compound; space group; measured; functional; result
LaScIrO6; C2/m, No. 12; -; r2SCAN meta-GGA; calculated band gap 0.7 eV
Na3Ba2V2Se8; P2, No. 3; -; r2SCAN meta-GGA; volume 28 Å³ per atom
LuAgSe2; R-3m, No. 166; -; r2SCAN meta-GGA; formation energy -1.3 eV per atom
NaSbSe2; P2/c; NaSbSe2 (Fm-3m): band gap = 1.3 eV (298 K, approximate); G0W0 with spin-orbit coupling; calculated band gap 1.4 eV
SrBiCuS3; Cmcm, No. 63; -; r2SCAN+rVV10; magnetic moment 0.0 μB per atom
NbCoAs; Pnma; -; DFT (PBE); bulk modulus 207 GPa
LiBe(SO4)F; C2, No. 5; -; HSE06 hybrid DFT; volume 11 Å³ per atom
ordered Rb0.5K0.5VH3; P-6m2, No. 187; -; r2SCANh; "largest atomic moment 1.77 μB; magnetisation 0.00 T; lead of parallel spins over the best other order -279 meV per magnetic atom"